DFT results

When a free-standing (100) slab of antipolar orthorhombic (Pbca) HfO2 with 6 cation layers (planes indexed using lattice constants 10.0, 5.2, 5.0 Å, surface oxygen replaced by NH, 2 on each face of the 26 Å² cell) is calculated with PBEsol on r2SCAN+rVV10 geometries (remark: not checked against measurements; sensitive to the arrangement of H), the absolute vacuum-level difference between the two surfaces is 0.00 eV. When a free-standing (101)-cut membrane of rutile-structured TiO2 (P42/mnm) comprising 6 cationic layers (double-sided adsorption, 7 H2O per side per (2×1) cell of 50 Å²) is calculated with r2SCAN on r2SCAN+rVV10 geometries (remark: not checked against measurements; some molecules are loosely bound and turn easily; sensitive to the arrangement of H), the absolute vacuum-level difference between the two surfaces is 0.12 eV. We ran r2SCAN on r2SCAN+rVV10 geometries on a slab model of the tetragonal Hf0.5Zr0.5O2 (101) surface (P42/nmc, free-standing, 5 cation layers) (3.6 x 3.6 x 5.2 Å reference cell for hkl, interleaved Hf and Zr planes, top and bottom surfaces each with 4 HF adsorbed per 45 Å² cell) (remark: not checked against measurements; it may have no barrier to the lower form; sensitive to the arrangement of H; only metastable) and found that its absolute vacuum-level difference between the two surfaces is 0.03 eV. When an M-phase (P21/c) ZrO2 (111) film with 5 layers of metal ions and vacuum on both sides (49 Å² surface cell, 1 HF added to each of the top and bottom faces) is calculated with r2SCAN+rVV10 (remark: not checked against measurements; sensitive to the arrangement of H), the absolute vacuum-level difference between the two surfaces is 0.00 eV and the ionization energy shift with respect to the bare film (referenced to the bulk band edge, average of both faces) is 0.45 eV.